Within N12, BaCuBiSe₃(010) surface in P2₁/m, no. 11 (thickness t = 4.2 Å) is found to have a conduction band minimum below the vacuum level of 2.6 eV. CuPtF₆(101̄0) surface in R3̄, no. 148 (thickness t = 5.8 Å) was studied in r²SCAN+rVV10, where its conduction band minimum below the vacuum level equals 8.7 eV. A freestanding sheet of Mg₂VI₆ in C2/m, no. 12 (1-layer) was studied in rVV10, where its conduction band minimum below the vacuum level equals 3.5 eV. Within r²SCAN, MgSn₄Te₅(112̄0) surface in R3̄m, no. 166 (thickness t = 6.6 Å) is found to have a conduction band minimum below the vacuum level of 4.5 eV. Cd₃Zn₂SeTe₄(010) surface in Imm2, no. 44 (thickness t = 8.8 Å) was studied in WC, where its conduction band minimum below the vacuum level equals 3.7 eV. Ga₄NP₂Sb(112̄0) surface in P3m1, no. 156 (thickness t = 9.5 Å) was studied in HSE, where its conduction band minimum below the vacuum level equals 3.6 eV. Na₄CdAs₂(112̄0) surface in R3̄m, no. 166 (thickness t = 7.7 Å) was studied in GGA-PBEsol, where its conduction band minimum below the vacuum level equals 3.4 eV. Within HSE12, Na₃GaI₄(100) surface in I4/mmm, no. 139 (thickness t = 16.0 Å) is found to have a conduction band minimum below the vacuum level of 2.2 eV. RbGaP(010) surface in C2/m, no. 12 (thickness t = 9.9 Å) was studied in GGA-PBEsol, where its conduction band minimum below the vacuum level equals 2.0 eV. Within HSE, Mg₂Sn₂GeO₈(100) surface in C2/m, no. 12 (thickness t = 5.0 Å) is found to have a conduction band minimum below the vacuum level of 3.6 eV. Ca₂ZrO₄(010) surface in Pbam, no. 55 (thickness t = 19.6 Å) was studied in GGA-PBEsol, where its conduction band minimum below the vacuum level equals 1.5 eV. Within HSE, Hf₂CN₄(112̄0) surface in P3̄m1, no. 164 (thickness t = 5.3 Å) is found to have a conduction band minimum below the vacuum level of 2.9 eV. RbLiGeF₆(112̄0) surface in P312, no. 149 (thickness t = 7.8 Å) was studied in DFT-LDA, where its conduction band minimum below the vacuum level equals 4.5 eV. Within HSE, a sheet of WSTe is found to have a conduction band minimum below the vacuum level of 3.6 eV. Within v2-sregTM, BaSnNb₂O₈(110) surface in C2/m, no. 12 (thickness t = 10.0 Å) is found to have a conduction band minimum below the vacuum level of 2.6 eV. Within N12-SX, SrO(101̄1) surface in P6₃/mmc, no. 194 (thickness t = 6.0 Å) is found to have a conduction band minimum below the vacuum level of 2.1 eV. Measurements on SrO (Fm-3m) find an electron affinity of 1 eV. Within r²SCAN, CdZn₄Se₄Te(010) surface in Imm2, no. 44 (thickness t = 6.2 Å) is found to have a conduction band minimum below the vacuum level of 3.7 eV. The (010) surface of Ca5MgS6 in C2/m (11.8 Å film) was studied in HSE, where its conduction band minimum below the vacuum level equals 1.6 eV. Within BEEF-vdW, Zn₃STe₂(010) surface in Imm2, no. 44 (thickness t = 12.4 Å) is found to have a conduction band minimum below the vacuum level of 4.0 eV. MgZn₂P₂(112̄0) surface in P3̄m1, no. 164 (thickness t = 3.9 Å) was studied in WC, where its conduction band minimum below the vacuum level equals 3.6 eV. The (110) surface of Hg2SeTe in Pmn21 (4.0 Å film) was studied in r²SCAN, where its conduction band minimum below the vacuum level equals 3.6 eV. Within PBEsol+D4, Mg₂SeTe(112̄0) surface in R3̄m, no. 166 (thickness t = 10.0 Å) is found to have a conduction band minimum below the vacuum level of 4.2 eV. Within vdW-DF3-opt2, InP(001) surface in P4₂/mnm, no. 136 (thickness t = 18.7 Å) is found to have a conduction band minimum below the vacuum level of 4.7 eV. As measured, InP (F-43m) has an electron affinity of 4.4 eV (approximate value). Within GGA-PBEsol, Cs₂Rb₂HgBi₂(112̄0) surface in R3̄m, no. 166 (thickness t = 12.7 Å) is found to have a conduction band minimum below the vacuum level of 2.3 eV. Within HISS+SOC, Cs₂PdH₂(001) surface in Pnnm, no. 58 (thickness t = 10.8 Å) is found to have a conduction band minimum below the vacuum level of 0.9 eV. Within r²SCAN+D3(BJ), a sheet of AsSeCl in C2/m (2 layers) is found to have a conduction band minimum below the vacuum level of 4.9 eV. A freestanding sheet of Sn₂S₃Te in C2/m, no. 12 (number of layers: 2) was studied in r²SCAN+D3(BJ), where its conduction band minimum below the vacuum level equals 5.3 eV. Within TASK, Rb₂PdSe₂(100) surface in Immm, no. 71 (thickness t = 7.6 Å) is found to have a conduction band minimum below the vacuum level of 1.8 eV. Within r²SCAN, a (010)-cut slab of Fe₂P₂O₇ (thickness ~12 Å, Co replacing the outermost Fe atoms) is found to have a conduction band minimum below the vacuum level of 4.2 eV. K₅AuI₄(001) surface in I4/mmm, no. 139 (thickness t = 17.3 Å) was studied in DFT-LDA, where its conduction band minimum below the vacuum level equals 2.4 eV. Within HSE, the point defect Zr_Hf⁰ (site 2 of 4) in a sheet of Hf₄ZrSe₈Te₂ (30-atom simulation cell) (remark: doubtful: the cell may not be fully relaxed) is found to have a conduction band minimum below the vacuum level of 4.9 eV. Within GGA-PBEsol, MgZn₂S₂Se(100) surface in Imm2, no. 44 (thickness t = 7.8 Å) is found to have a conduction band minimum below the vacuum level of 3.6 eV.